{"compound": "amorphous HfO2 with 6.7×10¹⁴ OH/cm²", "system": "reaction [C2H2N3]* + HfCp(NMe2)3 → NMe2* + [C2H2N3]Hf(C5H5)(NMe2)2* (HfCp(NMe2)3 = (cyclopentadienyl)tris(dimethylamido)hafnium) at a full inhibitor layer of 1,2,4-triazole (bound by triazole + OH* → C2H2N3* + H2O; 4.2 per nm²), less one molecule per cell,, 1.19 nm² periodic slab model", "method": "optB88-vdW//r²SCAN+rVV10", "remark": "not checked against measurements; one patch of a glass that a learned potential made", "reaction energy (from the separated reactants to the adsorbed products) [eV]": -0.92}